Mn2AuC (P63/mmc), neutral N interstitial, 32-atom cell, from the pure elements
functional: GGA-PBEsol
formation energy: 1.36 eV

IrPdNi2Si2 (P4mm, tetragonal), neutral palladium on the nickel site (Pd_Ni), 24-atom host supercell, chemical potentials taken from the elemental phases
functional: r²SCAN
formation energy: 0.52 eV

Zr2In (P6_3/mmc, hexagonal), neutral indium monovacancy (V_In), 36-atom simulation cell, Zr-rich chemical potentials
functional: GGA-PBEsol
formation energy: 1.93 eV

Mg2Hg2ZnS5 (Cm), neutral Hg-on-S antisite (next to 1 Hg and 3 Mg), 30-atom cell, from the pure elements
functional: BLYP
formation energy: 3.70 eV

K3Ta2PbO9 (P-3m1, trigonal), neutral oxygen monovacancy (V_O) (next to 1 Pb and 1 Ta), 30-atom host supercell, chemical potentials taken from the elemental phases
functional: mBEEF
remark: doubtful: it includes the strain energy of another functional's geometry
formation energy: -0.31 eV

KInH (R-3m, rhombohedral), neutral krypton in an interstitial position (Kr_i), 24-atom host supercell, chemical potentials taken from the elemental phases
functional: MACE-MPA-0 (machine-learned potential)
formation energy: -0.73 eV

ZrNb5N6 (R32, rhombohedral), neutral niobium monovacancy (V_Nb) (site 2 of 2), 48-atom host supercell, chemical potentials taken from the elemental phases
functional: HSE
remark: doubtful: it includes the strain energy of another functional's geometry
formation energy: 2.19 eV

Al2GeSiO7 (Cc, monoclinic), neutral germanium on the silicon site (Ge_Si), 44-atom host supercell, chemical potentials taken from the elemental phases
functional: LDA
remark: doubtful: it includes the strain energy of another functional's geometry
formation energy: 3.50 eV

YScAg4 (Cmmm), neutral Ag vacancy (next to 5 Ag, 2 Sc and 3 Y), 36-atom cell, from the pure elements
functional: GGA-PBEsol
formation energy: 1.29 eV

La2AuZn4Al3 (P-4m2, tetragonal), neutral gold on the zinc site (Au_Zn) (site 1 of 3), 30-atom host supercell, chemical potentials taken from the elemental phases
functional: HSE
remark: doubtful: it includes the strain energy of another functional's geometry
formation energy: -0.71 eV

HfFe5 (F-43m, cubic), neutral hafnium monovacancy (V_Hf), 24-atom simulation cell, Fe-rich chemical potentials
functional: r²SCAN
formation energy: 4.60 eV

In5GaP5Sb (Pmm2), neutral P vacancy (site 4 of 5), 24-atom cell, from the pure elements
functional: r²SCAN
formation energy: 2.90 eV